Simulation summary

| formula | space group | system | functional | surface energy [J/m2] |
|---|---|---|---|---|
| InAlS3 (11-20) | R3c | 12.7 Å thick film | PET-OMat-S (machine-learned potential) | 0.3 |